Calculated properties

Cd$_{4}$STe$_{3}$ in P-43m | DFT-LDA (remark: doubtful: it includes the strain energy of another functional's geometry) | ΔH$_{f}$: -0.39 eV/atom
Ti$_{2}$ZnAl$_{3}$ in Cmmm | DFT-LDA (remark: doubtful: it includes the strain energy of another functional's geometry) | ΔH$_{f}$: -0.42 eV/atom
NiAg$_{2}$Cu$_{3}$Ir in Cm | GGA-PBEsol | ΔH$_{f}$: 0.25 eV/atom
RuCo$_{2}$Ni in P4/mmm | HSE | ΔH$_{f}$: -0.07 eV/atom
V$_{3}$Mn$_{2}$Fe in P4/mmm | r²SCAN (remark: doubtful) | ΔH$_{f}$: -0.19 eV/atom
Mo5B2P in I4/mcm | HSE | ΔH$_{f}$: -0.46 eV/atom
In3GaAl4Sb3As5 in Pm | MACE-MPA-0 (machine-learned potential) | ΔH$_{f}$: -0.25 eV/atom
Ca2GaAl2 in C2/m | BEEF-vdW (remark: doubtful: it includes the strain energy of another functional's geometry) | ΔH$_{f}$: -0.32 eV/atom
Li2AgAsSe4 in I-42m | WC (remark: doubtful: it includes the strain energy of another functional's geometry) | ΔH$_{f}$: -0.46 eV/atom
MgZn$_{5}$GeO$_{8}$ in Immm | SCAN+rVV10 | ΔH$_{f}$: -1.87 eV/atom
Pb$_{2}$CdS$_{3}$ in Immm | WC (remark: doubtful: it includes the strain energy of another functional's geometry) | ΔH$_{f}$: -0.53 eV/atom
Ca$_{6}$CuPdGa$_{6}$Sn$_{4}$ in P-62m | PET-MAD-S 1.6 (machine-learned potential) | ΔH$_{f}$: -0.55 eV/atom